Calculated properties

Tetraisopropoxohafnium adsorbed on a full inhibitor layer of acetic acid (bound by AcOH → C2H3O2* + ½ H2; 7.4 per nm²) on bare W(110) (1.48 nm² cell) was studied in transition-state theory on rev-vdW-DF2//r²SCAN+rVV10 (remark: not checked against measurements; with estimated vibrations), where its log10 of the rate constant of molecular desorption in s⁻¹ (150 °C) equals 12.2. Within transition-state theory on optB88-vdW//r²SCAN+rVV10, tetrakis(tert-butoxo)hafnium adsorbed on a full inhibitor layer of butylphosphonic acid (bound by BuPO3H2 → PC4H10O3* + ½ H2; 5.7 per nm²), less one molecule per cell, on bare Ru(0001) surface (1.57 nm² periodic slab model) (remark: not checked against measurements; the reference layer relaxed to a lower form; with estimated vibrations) is found to have a log10 of the rate constant of molecular desorption in s⁻¹ (150 °C) of 7.8, a log10 of the rate constant of molecular desorption in s⁻¹ (250 °C) of 10.3 and a log10 of the rate constant of molecular desorption in s⁻¹ (350 °C) of 12.0.